Within B2GP-PLYP-D3(BJ)//ωB97X-D3(BJ), the reaction GaH₂(NiPr₂)(g) + e⁻ → GaH₂⁻(g) + NiPr₂(g) (remark: not checked against measurements) is found to have a thermochemical threshold energy at 0 K of 2.41 eV.
gaseous Mo(CO)(NH3)⁺ (sextet, cation of: ammine(carbonyl)molybdenum) was studied in ωB97X-D3(BJ), where its Mo-C distance equals 2.183 Å, its Mo-N distance equals 2.266 Å and its C-Mo-N angle equals 180 degrees.
the transition state in the aqueous cleavage of the Si-Si bond of Si(SiH3)2(OH)-SiH3 (a cluster model of silicon) by HF (no further explicit waters, etchant at 1 mol/L, direct path with no adduct; at this point: Si-F forms, Si-Si breaks and H transfer) was studied in ωB97M-V/SMD//B3LYP-D4, where its Si-Si Wiberg bond order (bond to the leaving group) equals 0.40, its intrinsic atomic orbital charge on the central Si equals 0.72 e, its intrinsic atomic orbital charge on the leaving Si equals 0.54 e and its Si-F Wiberg bond order (forming bond) equals 0.12.
Within r2SCAN+rVV10, polar orthorhombic (Pca21) HfO2 with Mg on 3.12% of the cation sites and compensating vacancies on 1.56% of the O sites ((001) film at +1% biaxial strain, one quasi-random Hf31MgO63 cell, uniform polarization reversal through the tetragonal structure) (remark: not checked against measurements; the tetragonal structure is distorted) is found to have a switching barrier of 67.5 meV per formula unit, an energy of the reversed state relative to the start, with the dopants left in place of 8.8 meV per formula unit and a spontaneous polarization (half the charge switched along c) of 46.9 μC/cm².
Within HSE, a Si atom (bonded to 3 O at 1.60 to 1.77 Å and 1 Si at 2.35 Å; 2.5 Å from the defect's centre; 0.6 Å into the amorphous SiO2 from the interface) at a Si dangling bond (backed by three O) (charge +1; 1.5 Å into the amorphous SiO2 from the interface) in a stack of SiO₂/Si(001) (model 2) (remark: one small model of the interface) is found to have an intrinsic-atomic-orbital (IAO) charge of Si (ground state) of 1.38 e.
The etch step (*O)3SiBr + HF(g) → (*O)2SiBrF + *OH (HF breaking the Si-O back bond) on SiO₂(101) surface in the α-cristobalite phase with a silanol number of 4.9 OH/nm² (single silanols) (1.63 nm² surface cell) was studied in RPBE//r2SCAN+rVV10 (remark: not checked against measurements), where its adsorption energy before reaction (negative if bound) equals -0.31 eV, its reaction energy (from the separated reactants to the product) equals 1.34 eV and its reaction energy (from the separated reactants to the product, at the best site found) equals -0.08 eV.
Within LC-ωPBE-D3(BJ)/SMD//B3LYP-D4, the aqueous cleavage of the Si-N bond of SiF3-NHSiH3 (a cluster model of silicon nitride) by F⁻ (1 further explicit water, etchant at 1 mol/L, associative path) (remark: this method missed its lab check; with so few waters the separated reactants lie too high, so the etchant seems too reactive) is found to have a Gibbs energy of the product complex relative to the separated reactants (25 °C) of -83.2 kJ/mol.
The point defect Bi_Ti in anatase (TiO₂) (charge state +1) was studied in r²SCAN (remark: such values missed their lab check), where its initial-state O 1s binding-energy shift from the perfect crystal (mean over 4 atoms 2.0 Å from the defect's centre) equals 0.34 eV, its initial-state O 1s binding-energy shift from the perfect crystal (mean over 2 atoms 2.1 Å from the defect's centre) equals 0.30 eV, its initial-state O 1s binding-energy shift from the perfect crystal (one atom 3.9 Å from the defect's centre) equals 0.08 eV and its initial-state O 1s binding-energy shift from the perfect crystal (mean over 2 atoms 4.8 Å from the defect's centre) equals 0.15 eV.
The point defect Auᵢ in β-Si₃N₄ (lowest-energy configuration for each charge state) was studied in DD-r2SCAN (remark: not checked against measurements), where its relaxation volume (charge 0) equals 5.4 Å³.
Within DD-r2SCAN, the point defect C_O in monoclinic HfO₂ (space group No. 14) (O site surrounded by 3 Hf atoms averaging 2.08 Å away, m_tot(q = +5) = 1 μB, m_tot(q = +4) = 0 μB) (remark: it has rearranged away from the named sites; one charge is never the lowest (negative U); such values missed their lab check) is found to have a relaxation energy (charge +4, from the geometry of charge +5) of 3.15 eV.
the reaction SiFI₂(a) → SiI₂(a) + F(a) on PtSi(011), Si termination, b < a < c axis convention was studied in harmonic transition-state theory on rev-vdW-DF2 (remark: this method missed its lab check on barriers), where its log10 of the forward rate constant in s⁻¹ (200 °C) equals 6.2, its log10 of the forward rate constant in s⁻¹ (300 °C) equals 7.3, its log10 of the forward rate constant in s⁻¹ (400 °C) equals 8.0 and its log10 of the backward rate constant in s⁻¹ (300 °C, per site at unit coverages) equals 3.3.
Within PBE0-D3(BJ)/SMD//B3LYP-D4, the cleavage of the Si–F bond in the SiH(SiH₃)₂–F cluster model of halogen-etched silicon by OH⁻ in aqueous solution (3 extra explicit H2O, [etchant] = 1 M, associative pathway) (remark: this method missed its lab check; rough, as its top isn't a saddle) is found to have a Gibbs energy barrier at 25 °C (largest rise from the reactants or any minimum reached first) of 38.0 kJ/mol and a log10 of the Eyring rate per bond in s⁻¹ (25 °C, 1 mol/L of etchant) of 6.1.
Bis(ethylcyclopentadienyl)ruthenium adsorbed on a full inhibitor layer of methoxytrimethylsilane (bound by SiMe3(OMe) → SiC4H11O* + ½ H2; 2.5 per nm²), less one molecule per cell, on clean Ru(0001) (1.57 nm² supercell) was studied in transition-state theory on optB88-vdW//r2SCAN+rVV10 (remark: not checked against measurements; with estimated vibrations), where its Arrhenius activation energy of molecular desorption (250 °C) equals 0.96 eV, its log10 of the rate constant of molecular desorption in s⁻¹ (150 °C) equals 6.8, its log10 of the rate constant of molecular desorption in s⁻¹ (250 °C) equals 9.0 and its log10 of the rate constant of molecular desorption in s⁻¹ (350 °C) equals 10.5.
Within ωB97X-D3(BJ), gaseous AlCl2(OSiMe3)⁺ (doublet, cation of: dichloro(trimethylsiloxo)aluminium) is found to have a Hirshfeld spin population on the trimethylsiloxo ligand of 0.99.
Si on As's site at the As core of the 30° Shockley partial in GaAs (space group F-43m) (Burgers vector 1/6⟨112⟩, line along ⟨110⟩, glide plane (111), core structure: glide set, with its core atoms paired along the line, one defect per 16.0 Å of line) was studied in r²SCAN (remark: this method missed its lab check in Si; includes the potential of a charged line, which depends on the cell), where its binding energy to the dislocation (positive if they attract, Fermi level 0.1 eV above the valence band) equals 0.61 eV and its binding energy to the dislocation (positive if they attract, Fermi level 0.65 eV above the valence band) equals 0.61 eV.
Within CCSD(T)//ωB97X-D3(BJ), Cl⁺ fragment ion production via e⁻ + SbCl₃(OH₂) → SbCl₂(OH₂) + Cl⁺ + 2e⁻ in the gas phase (remark: not checked against measurements) is found to have a thermochemical threshold energy at 0 K of 16.31 eV.